Calculated properties

DD-PBE0 on HSE06 geometries run on antiferrodistortive strontium titanate, v_Ti center, charge -1, spin 1/2, about C1 symmetry, nucleus: Sr with 12 O at 2.49 to 2.90 Å, 2.49 Å from the atom with the most spin (remark: this charge is never the stable one; the state is in doubt; some of the distortion may be the host's own) finished: CQ(⁸⁷Sr) = 23.2 MHz, N↑ − N↓ in the atom's Voronoi cell = 0.000 electrons